Computed values

underdense amorphous InGaZnO<sub>4</sub> of density 5.24 g/cm³, O atom (bonded to 1 In, 1 Ga and 1 Zn; 3.04 Å from the defect) at an O vacancy (charge 0; the missing O was bonded to 2 Ga and 2 Zn; nearest metals Ga at 1.5 Å, Ga at 1.6 Å, Zn at 2.5 Å, Zn at 3.3 Å and Zn at 3.6 Å) by LAK on r2SCAN geometries (remark: such values missed their lab check; a learned potential made the glass) → NQCC C_Q for ¹⁷O -4.18 MHz
amorphous InGaZnO_x (In/Ga/Zn molar ratio 3/2/1), O atom (bonded to 2 In and 2 Ga at 1.98 to 2.19 Å), non-defective cell, melt-quench realization 1 by LAK on r2SCAN geometries (remark: such values missed their lab check; a learned potential made the glass) → NQCC C_Q for ¹⁷O 3.03 MHz
amorphous InGaZnO_x (In/Ga/Zn molar ratio 4/2/3), O atom (neighbours Zn at 1.94 Å (which has 4 O), Zn at 2.00 Å (5 O), Zn at 2.01 Å (5 O), In at 2.13 Å (5 O); 3.88 Å from the defect) at interstitial H (charge -1; as H on metal; nearest metals In at 1.7 Å, In at 2.1 Å, Zn at 2.9 Å, Ga at 3.0 Å and In at 3.1 Å) by LAK on r2SCAN geometries (remark: such values missed their lab check; a learned potential made the glass; usually not the lowest form at this charge) → NQCC C_Q for ¹⁷O -1.99 MHz, electric field gradient asymmetry parameter 0.61
indium zinc oxide (amorphous, 1 In per 3 Zn), O atom (bonded to 1 In and 2 Zn; 2.65 Å from the defect) at an O vacancy holding two H (charge 0; as two H on metals; the missing O was bonded to 1 In and 3 Zn; nearest metals Zn at 2.1 Å, Zn at 2.1 Å, Zn at 2.3 Å, In at 2.3 Å and Zn at 3.2 Å) by r²SCAN (remark: such values missed their lab check; a learned potential made the glass) → NQCC C_Q for ¹⁷O 4.94 MHz, electric field gradient asymmetry parameter 0.53
amorphous InGaZnO_x (In/Ga/Zn molar ratio 4/1/1), O atom (bonded to 3 In and 1 Ga; 2.68 Å from the defect) at an O vacancy holding one H (charge +1; as H on metal; the missing O was bonded to 4 In; nearest metals In at 2.0 Å, In at 2.1 Å, In at 2.2 Å, In at 2.8 Å and In at 3.7 Å) by r²SCAN (remark: such values missed their lab check; a learned potential made the glass) → NQCC C_Q for ¹⁷O 2.05 MHz, electric field gradient asymmetry parameter 0.05
indium zinc oxide (amorphous, 1 In per 5 Zn), O atom (bonded to 4 Zn; 2.98 Å from the defect) at interstitial H (charge +1; as a hydroxyl; nearest metals Zn at 2.5 Å, Zn at 2.5 Å, Zn at 2.6 Å, Zn at 2.7 Å and Zn at 2.8 Å) by LAK on r2SCAN geometries (remark: such values missed their lab check; a learned potential made the glass; includes a lasting rearrangement of the glass; the sign means little, as η is near 1) → NQCC C_Q for ¹⁷O 1.78 MHz
amorphous InGaZnO_x (In/Ga/Zn molar ratio 1/1/4), O atom (bonded to 1 In and 3 Zn; 3.22 Å from the defect) at an O vacancy (charge +2; the missing O was bonded to 1 In and 3 Zn; nearest metals In at 1.6 Å, Zn at 2.5 Å, Zn at 2.5 Å, Zn at 2.7 Å and Ga at 3.0 Å) by LAK on r2SCAN geometries (remark: such values missed their lab check; a learned potential made the glass) → NQCC C_Q for ¹⁷O -2.40 MHz